monoclinic GaGdO3 (C2/m) by r2SCAN -> net magnetic moment μ 1.40 μB per atom
orthorhombic ordered Si0.5Sn0.5 (Imm2), biaxially strained by +1.2% in the (001) plane by MACE-MPA-0 (machine-learned potential) -> elastic strain energy 1.597 meV/atom, average in-plane stress (σxx + σyy)/2 (tensile > 0) 0.772 GPa
tetragonal Al2CrFeGe2 (P-4m2), biaxially strained by +1% in the (100) plane by TPSS -> density of electronic states g(E) within roughly 0.2 eV on either side of the Fermi level 0.393 states/eV per atom, DOS spin polarization near EF -32.07 %, maximum local spin moment 1.842 μ_B
Ba4Zn2AsPBi2 (Cm) by PBEsol -> calculated electronic band gap 0.32 eV